Computed values

compound, case, functional, remark, smallest bonded Ta–Ta distance [Å], longest Ta-Ta bond distance [Å], tantalum–oxygen bond distance to the adsorbate [Å]
bare Ta(110) surface, "surface Ta atom (bonded to 10 Ta, and to O of the adsorbate; 0.1 Å above the adsorbate-free surface's top heavy atom) beside reacted AlMe2(OiPr) (split into C5H12AlO (on Ta) and H (on Ta)), coverage = 0.81/nm2", r2SCAN+rVV10, other products may be lower, 2.79, 3.40, 2.24